At the r2SCAN level, Bi₂GaIn₆ (001) (C2/m) (7.9 Å thin film) shows an average nearest-neighbour interatomic distance of 3.113 Å, a z_max − z_min of the slab's atomic positions of 5.290 Å and a shortest interatomic distance of 3.067 Å.